First-principles data

With r²SCAN+rVV10, we obtain for K12BiInSn4O18 [Cm, #8] a ρ of 4.12 g/cm³, a ΔE vs. competing phases of 32 meV atom⁻¹ and a crystal binding energy relative to isolated atoms of 4.00 eV/atom. Calculations on CuZn3O3 [Pm, #6] with r2SCAN yield a ρ of 6.14 g/cm³, a ΔE vs. competing phases of 52 meV atom⁻¹, a crystal binding energy relative to isolated atoms of 3.76 eV/atom and a total density of states (TDOS) at E_F of 0.05 per eV per atom. With r2SCAN, we obtain for Ta3Ni2Ga [C2/m, #12] a ρ of 13.90 g/cm³, a ΔE vs. competing phases of -1 meV atom⁻¹, a crystal binding energy relative to isolated atoms of 6.33 eV/atom and a total density of states (TDOS) at E_F of 0.71 per eV per atom. Calculations on Co5Cu3Be6 [P4/mmm] with PBEsol yield a ρ of 7.06 g/cm³, a ΔE vs. competing phases of 57 meV atom⁻¹ and a total density of states (TDOS) at E_F of 0.66 per eV per atom. With r2SCAN, we obtain for TiFeAs [Pnma, #62] a ρ of 7.00 g/cm³, a ΔE vs. competing phases of 38 meV atom⁻¹, a crystal binding energy relative to isolated atoms of 4.74 eV/atom and a total density of states (TDOS) at E_F of 0.50 per eV per atom. With PBEsol, we obtain for In7Si [R-3m] a ρ of 6.68 g/cm³ and a total density of states (TDOS) at E_F of 0.39 per eV per atom. Calculations on Zn2In2NbN5 [P1] with r2SCAN yield a ρ of 6.33 g/cm³, a ΔE vs. competing phases of 23 meV atom⁻¹ and a crystal binding energy relative to isolated atoms of 4.20 eV/atom. Calculations on Cu5GaO4 [C2, #5] with r2SCAN yield a ρ of 5.55 g/cm³, a ΔE vs. competing phases of 180 meV atom⁻¹ and a crystal binding energy relative to isolated atoms of 4.10 eV/atom. With r2SCAN, we obtain for BaMo2O7 [P-1, #2] (no spin) a ρ of 4.77 g/cm³ and a crystal binding energy relative to isolated atoms of 5.79 eV/atom. Calculations on BiAlO3 [Pnma, #62] with optB86b-vdW yield a ρ of 8.61 g/cm³ and a ΔE vs. competing phases of 23 meV atom⁻¹. As measured, BiAlO3 (perovskite, R3c) has a density of 8.201 g/cm³ (from unit-cell volume). With r2SCAN, we obtain for Ca3SiSe5 [Pnma, #62] a ρ of 3.90 g/cm³, a ΔE vs. competing phases of 129 meV atom⁻¹ and a crystal binding energy relative to isolated atoms of 4.21 eV/atom. Calculations on Tc4Os3Al [Pmm2] with r2SCAN yield a ρ of 14.55 g/cm³, a ΔE vs. competing phases of 128 meV atom⁻¹, a crystal binding energy relative to isolated atoms of 6.72 eV/atom and a total density of states (TDOS) at E_F of 0.77 per eV per atom.